Computed values

DD-PBE0 gives O-vacancy defect in an a-In-Ga-O film composition of In:Ga = 2:1 (atomic) (n = 29 electron-trap sites, EF = E_CBM) (remark: a learned potential made the glass; not checked against measurements) a fraction of sites with stable charge state +2 of 59 % and a fraction of sites with stable charge state 0 of 41 %.